Calculated properties

compound	symmetry	system	measured	theory	remark	result
GaBa4O(100)	Pmn21	10.6 Å film	-	HSE06	doubtful: it includes the strain energy of another functional's geometry	E_surf 0.26 J/m2
SrCaRh2Ge2	P4mm	-	-	r2SCAN+rVV10	-	density of electronic states g(E) within roughly 0.4 eV on either side of the Fermi level 0.543 states/eV per atom
Co2IrHf2	P4/mbm	-	-	PET-OMat-S (machine-learned potential)	-	C44 69.60 GPa; νH 0.360; polycrystalline P-wave velocity 4.236 km/s; shear sound speed (polycrystalline) 1.984 km/s; θD from the mean sound velocity 268.0 K
VScSb	Pnma	-	-	GGA-PBEsol	-	formation enthalpy -0.56 eV per atom
TbBa2SbO6(110)	Fm-3m	6.0 Å film	-	r²SCAN	doubtful: it includes the strain energy of another functional's geometry	E_surf 1.58 J/m2
MoYN3(110)	P21/m	11.9 Å film	-	GGA-PBEsol	-	ionisation energy 5.52 eV
Z phase (CrNbN)	-	Cu replacing Cr (Cu(Cr)), 1 in 8	-	HSE06	-	density of electronic states g(E) within roughly 0.4 eV on either side of the Fermi level 0.269 states/eV per atom
YbB6	Pm-3m	(110) surface, 14.5 Å film	YbB6 (Pm-3m): work function = 3.13 eV (thermionic emission)	GGA-PBEsol	-	E_vac − EF 5.22 eV